DFT results

According to r2SCAN, interstitial O in monoclinic HfO2 (P21/c) (net spin 0 μB at charge 0 and 1 μB at charge -1) (remark: a lower electronic state was found; one charge is never the lowest (negative U); one vibration describes it poorly; the host also self-traps holes; such barriers missed their lab check, and real ones can be far lower) has a classical capture barrier from the configuration-coordinate curves (hole capture at charge -1) of 0.03 eV.
At the ωB97M-V/C-PCM//B3LYP-D4 level, Si-Si scission by F⁻(aq) (Si model cluster: Si(SiH3)(OH)2-SiH3) (3 further explicit waters, etchant at 1 mol/L, associative path) (remark: this method missed its lab check) shows a Gibbs energy of the product complex relative to the separated reactants (25 °C) of -92.0 kJ/mol.
At the HSE06 on r2SCAN geometries level, an O atom (bonded to 1 In, 1 Ga and 1 Zn; 2.53 Å from the defect) at an O vacancy holding one H (charge -1; as H on metal; the missing O was bonded to 2 In and 1 Zn; nearest metals In at 2.0 Å, Zn at 2.3 Å, In at 2.5 Å, Ga at 2.8 Å and Ga at 3.4 Å) in amorphous multicomponent oxide with In, Ga and Zn cations in a mole ratio of 3:2:1 (remark: such values missed their lab check; a learned potential made the glass; it may ionize in a larger cell; metals trap two of the electrons, and in HSE06 such forms are almost never as stable as charge +1) shows a quadrupole coupling C_Q of ¹⁷O of 5.60 MHz.
At the ωB97M-V/C-PCM//B3LYP-D4 level, Si-N cleavage in SiH(NH2)2-NHSiH3 (cluster model of H-rich nitride or polysilazane, water as reactant and solvent, assisted by H3PO4) (3 further explicit waters, etchant at 1 mol/L, associative path) (remark: this method missed its lab check; no saddle was found, so a constrained structure stands in for it) shows a Gibbs energy of the eighth transition state relative to the separated reactants (Si-N breaks, 25 °C) of -19.7 kJ/mol.